## HfB$_4$O$_8$ [#62]
hybrid DFT (HSE06) results
theoretical bandgap energy: 5.84 eV

## TiRuS$_3$ [#2]
r²SCAN+rVV10 results
theoretical bandgap energy: 0.49 eV

## Zr$_3$(P$_2$S$_6$)$_2$S$_2$ [#12]
hybrid DFT (HSE06) results
theoretical bandgap energy: 1.13 eV

## Fe$_3$Rh$_4$ [#148]
DFT (r2SCAN) results
theoretical bandgap energy: 0.00 eV

## W$_2$RhZn [#67]
DFT (r2SCAN) results
theoretical bandgap energy: 0.00 eV

## KSiON [#46]
hybrid DFT (HSE06) results
theoretical bandgap energy: 4.69 eV

## YIF8 [P-1]
r²SCAN+rVV10 results
theoretical bandgap energy: 5.29 eV

## Cr$_4$Tc$_2$NiAl$_2$B$_6$ [#65]
hybrid DFT (HSE06) results
theoretical bandgap energy: 0.00 eV